Calculated properties

CaSr₂O₂ClBr (I4mm) | PBEsol | average volume per atom: 20.6 A^3/atom
Cs2VF4 (I4/mmm) | LDA+U | largest atomic spin magnetic moment: 2.694 Bohr magnetons
ZrSn₂F₈ (C2/m) | LDA (remark: doubtful: it includes the strain energy of another functional's geometry) | ΔHf: -3.09 eV per atom
SrCd2C3N6 (C2/m) | r2SCAN | ρ: 4.153 g/cm^3 | average nearest-neighbor distance ⟨dNN⟩: 1.537 Å | cell length a: 6.365 Å | lattice constant b: 11.02 Å | unit-cell edge length c: 5.385 Å | ∠(a, c) of the conventional cell: 113.7 °
YHBrI (P6₃mc), +2% uniaxial strain along [0001], other dimensions held | r2SCAN+D3(BJ) (remark: without LO-TO splitting) | highest optical phonon frequency at Γ: 1011 1/cm
Ag₂RbKCs₂Sb₂ (Pm) | HSE06 | mean interatomic distance between rubidium and its 15 nearest neighbouring atoms: 4.133 Å | mean interatomic distance between potassium and its 15 nearest neighbouring atoms: 4.139 Å
Cd₂CuMgSe₄ (I-42m) | r2SCAN | density of states within about 0.4 eV of the Fermi energy: 0.612 states/eV per atom | Γ-point frequency of the computational cell's topmost phonon branch: 275.8 1/cm
Hg₂AsI₂ (P-1) | LDA | average volume per atom: 31.2 A^3/atom
Ta₂ZrC (Cmmm) | PBEsol | density of states within about 0.2 eV of the Fermi energy: 0.500 states/eV per atom | mean Fermi speed: 3.812 10⁵ m/s | orientationally averaged unscreened plasma frequency: 4.076 eV | product of resistivity and electron mean free path, averaged over directions: 14.47 10⁻¹⁶ Ω m²
CaSrS₄ (P2/c) | HSEsol | softest optical mode frequency at q = 0 (negative if unstable): 56.44 1/cm
AgAuCl₆ (R-3), -0.5% biaxial strain in the (0001) plane | CHGNet 0.3.0 (machine-learned potential) (remark: without LO-TO splitting) | highest optical phonon frequency at Γ: 223 1/cm
Ag₂GeS₂Te (Cmc2₁) | PET-OMat-S (machine-learned potential) | average volume per atom: 25.8 A^3/atom
InSc₂Se (R3m) | PBEsol | Debye temperature from elastic constants: 322.8 K
cassiterite (stannic oxide), -1% uniaxial strain along [001] | HSE06 | calculated lowest direct bandgap: 2.978 eV | E(ε) − E(0): 1.471 meV per atom | uniaxial normal stress (compression negative): -3.504 GPa [experiment: unstrained SnO2 (P42/mnm): band gap = 3.5 eV (approximate)]
Al3PAsSb (P3m1) | B3PW91 | calculated electronic band gap: 1.61 eV
Pd₂PtTi (P4/mmm), on the lattice of HfPtPd2 | LDA (remark: without LO-TO splitting) | highest optical phonon frequency at Γ: 187 1/cm